compound & space group & functional & result \\
\hline
BaBiCuSe$_3$ & P2$_1$/m & r²SCAN+rVV10 & rms atomic displacement of barium per Cartesian direction at 0 K 0.041 Å; rms atomic displacement of bismuth per Cartesian direction at 0 K 0.037 Å; rms atomic displacement of copper per Cartesian direction at 0 K 0.058 Å; rms atomic displacement of selenium per Cartesian direction at 0 K 0.045 Å \\
HfAu & P4/nmm & r2SCAN & rms atomic displacement of hafnium per Cartesian direction at 0 K 0.029 Å; rms atomic displacement of gold per Cartesian direction at 0 K 0.032 Å \\
CsRbWS4 & P21/m & r²SCAN+rVV10 & rms atomic displacement of cesium per Cartesian direction at 0 K 0.052 Å; rms atomic displacement of rubidium per Cartesian direction at 0 K 0.056 Å; rms atomic displacement of tungsten per Cartesian direction at 0 K 0.038 Å; rms atomic displacement of sulfur per Cartesian direction at 0 K 0.065 Å \\
Pr$_3$Si$_2$O$_7$Cl$_3$ & P2$_1$ & r2SCAN & rms atomic displacement of praseodymium per Cartesian direction at 0 K 0.034 Å; rms atomic displacement of silicon per Cartesian direction at 0 K 0.041 Å; rms atomic displacement of oxygen per Cartesian direction at 0 K 0.057 Å; rms atomic displacement of chlorine per Cartesian direction at 0 K 0.056 Å \\
MnCrO$_4$ & Cmcm & r²SCAN+U & rms atomic displacement of manganese per Cartesian direction at 0 K 0.045 Å; rms atomic displacement of chromium per Cartesian direction at 0 K 0.039 Å; rms atomic displacement of oxygen per Cartesian direction at 0 K 0.062 Å \\
LiZnAsO4·H2O & Pna21 & r2SCAN & rms atomic displacement of lithium per Cartesian direction at 0 K 0.083 Å; rms atomic displacement of zinc per Cartesian direction at 0 K 0.046 Å; rms atomic displacement of hydrogen per Cartesian direction at 0 K 0.170 Å; rms atomic displacement of arsenic per Cartesian direction at 0 K 0.038 Å; rms atomic displacement of oxygen per Cartesian direction at 0 K 0.070 Å \\
Hf$_3$AlN & Cmcm & r2SCAN & rms atomic displacement of hafnium per Cartesian direction at 0 K 0.028 Å; rms atomic displacement of aluminum per Cartesian direction at 0 K 0.048 Å; rms atomic displacement of nitrogen per Cartesian direction at 0 K 0.051 Å \\
Cs$_4$TeSe & P4/mmm & r²SCAN+rVV10 & rms atomic displacement of cesium per Cartesian direction at 0 K 0.054 Å; rms atomic displacement of tellurium per Cartesian direction at 0 K 0.051 Å; rms atomic displacement of selenium per Cartesian direction at 0 K 0.056 Å \\
tetragonal terbium rhodium germanide (TbRh2Ge2) & I4/mmm, No. 139 & r2SCAN & rms atomic displacement of terbium per Cartesian direction at 0 K 0.036 Å; rms atomic displacement of rhodium per Cartesian direction at 0 K 0.034 Å; rms atomic displacement of germanium per Cartesian direction at 0 K 0.037 Å \\
hexagonal Y$_2$O$_2$S & - & r2SCAN & rms atomic displacement of yttrium per Cartesian direction at 0 K 0.034 Å; rms atomic displacement of oxygen per Cartesian direction at 0 K 0.054 Å; rms atomic displacement of sulfur per Cartesian direction at 0 K 0.048 Å \\
Lu$_6$IrO$_{12}$ & R$\bar{3}$ & r2SCAN & rms atomic displacement of lutetium per Cartesian direction at 0 K 0.030 Å; rms atomic displacement of iridium per Cartesian direction at 0 K 0.025 Å; rms atomic displacement of oxygen per Cartesian direction at 0 K 0.054 Å \\
La$_3$Ni$_2$B$_2$N$_3$ & I4/mmm & r2SCAN & rms atomic displacement of lanthanum per Cartesian direction at 0 K 0.033 Å; rms atomic displacement of nickel per Cartesian direction at 0 K 0.041 Å; rms atomic displacement of boron per Cartesian direction at 0 K 0.059 Å; rms atomic displacement of nitrogen per Cartesian direction at 0 K 0.061 Å \\
TmCrTeO$_6$ & P$\bar{3}$1c & r²SCAN+U & rms atomic displacement of thulium per Cartesian direction at 0 K 0.030 Å; rms atomic displacement of chromium per Cartesian direction at 0 K 0.035 Å; rms atomic displacement of tellurium per Cartesian direction at 0 K 0.027 Å; rms atomic displacement of oxygen per Cartesian direction at 0 K 0.052 Å \\
BaCuInF7 & C2/c & r2SCAN & rms atomic displacement of barium per Cartesian direction at 0 K 0.040 Å; rms atomic displacement of copper per Cartesian direction at 0 K 0.045 Å; rms atomic displacement of indium per Cartesian direction at 0 K 0.037 Å; rms atomic displacement of fluorine per Cartesian direction at 0 K 0.068 Å \\
NiScF$_5$ & C2/c & r²SCAN+U & rms atomic displacement of nickel per Cartesian direction at 0 K 0.039 Å; rms atomic displacement of scandium per Cartesian direction at 0 K 0.042 Å; rms atomic displacement of fluorine per Cartesian direction at 0 K 0.066 Å \\
CuMg$_2$(PO$_4$)$_2$ & P$\bar{1}$ & r2SCAN & rms atomic displacement of copper per Cartesian direction at 0 K 0.041 Å; rms atomic displacement of magnesium per Cartesian direction at 0 K 0.051 Å; rms atomic displacement of phosphorus per Cartesian direction at 0 K 0.039 Å; rms atomic displacement of oxygen per Cartesian direction at 0 K 0.055 Å \\